DFT results

copper aluminum ditelluride [#166], neutral point defect Al_{Te}, 28-atom host supercell, chemical potentials taken from the elemental phases by PBEsol => formation energy 1.4 eV
MoAsI [P63mc], neutral I-on-As antisite, 24-atom cell, from the pure elements by rev-vdW-DF2 => formation energy 0.2 eV
rock-salt tin monoselenide, neutral point defect H_{i}, Se-rich limit, 32-atom supercell by PBEsol (remark: doubtful) => formation energy 1.1 eV
ordered Hf0.2Ti0.8N [#166], neutral point defect Ti_{Hf}, 40-atom host supercell, chemical potentials taken from the elemental phases by PBE (remark: doubtful: it includes the strain energy of another functional's geometry) => formation energy -0.2 eV